First-principles data

C sitting interstitially at the (101) twin boundary in TiSi<sub>2</sub> (C54 structure), most stable interstitial site, one solute atom per 0.80 nm², with a the shortest axis and c the longest
functional: DFT-r2SCAN
remark: not checked against measurements
segregation energy from an interstitial site in bulk TiSi2 (negative if bound): -1.05 eV